At the r2SCAN meta-GGA level, Bi2Zn3MgSb2N8 (space group P1) shows an alloy formation enthalpy from the Pmn21 parent compounds Mg2BiSbN4 and Zn2BiSbN4 of 1.283 meV/atom.